Calculated properties

When Zn substituting for Ru at the Σ3 (111)[1-10] symmetric tilt grain boundary in CsCl-type RuAl (3.24 solute atoms per nm²) is calculated with LAK + Landauer transport (remark: the same calculation in r2SCAN missed its lab check on pure metals' clean boundaries; may not be converged), the segregation-induced change in GB specific resistance is 0.71 fΩ m², the resistance-area product is 2.24 fΩ m², the average reflection probability R is 75.7 % and the area-normalized Landauer conductance is 0.3376 ×10¹⁵ S/m².
We ran PBEsol + Landauer transport on Mg at the symmetric Σ9 (114)[1-10] tilt GB in Ir (fcc) (substituting for Ir, 3.19 solute atoms per nm²) (remark: the same calculation in r2SCAN missed its lab check on pure metals' clean boundaries; a lower structure may exist; may not be converged) and found that its segregation-induced change in GB specific resistance is 0.299 fΩ m², its resistance-area product is 0.842 fΩ m², its average reflection probability R is 63.5 % and its area-normalized Landauer conductance is 0.7545 ×10¹⁵ S/m².
We ran LAK + Landauer transport on Ti substituting for Al at the Σ5 (310)[001] symmetric tilt grain boundary in θ-CuAl2 (1.1 solute atoms per nm²) (remark: the same calculation in r2SCAN missed its lab check on pure metals' clean boundaries; may include another fault beside the boundary; may not be converged) and found that its segregation-induced change in GB specific resistance is 0.136 fΩ m², its resistance-area product is 0.660 fΩ m², its average reflection probability R is 37.5 % and its area-normalized Landauer conductance is 0.5687 ×10¹⁵ S/m².
We ran LAK + Landauer transport on Zn replacing Ti at the (113) twin boundary of C54-type TiSi2 (2.79 solute atoms per nm², with a the shortest axis and c the longest) (remark: the same calculation in r2SCAN missed its lab check on pure metals' clean boundaries; may not be converged) and found that its segregation-induced change in GB specific resistance is 0.21 fΩ m², its resistance-area product is 1.87 fΩ m², its average reflection probability R is 53.0 % and its area-normalized Landauer conductance is 0.2838 ×10¹⁵ S/m².